Computed values

compound, space group, system, method, remark, isotropic hyperfine parameter a for ²⁷Al [MHz], ²⁷Al dipolar hyperfine coupling b (A_∥ = a_iso + 2b) [MHz]
α-alumina, #167, "interstitial Fe, charge +1, spin 3/2, about Ci symmetry, nucleus: Al with 6 O at 1.84 to 1.98 Å, 3.68 Å from the atom with the most spin, mean of 2 alike", DD-PBE0 on HSE06 geometries, the isotropic part lacks core polarization, 2.45, 0.52
aluminum nitride (AlN), -, "interstitial H complexed with interstitial H, charge -1, spin 1/2, about C3v symmetry, nucleus: Al with 4 N at 1.87 to 1.90 Å and 1 H at 2.00 Å, 2.0 Å from the atom with the most spin, mean of 3 alike", DD-PBE0 on HSE06 geometries, this charge is never the stable one; the isotropic part lacks core polarization, -9.60, 1.09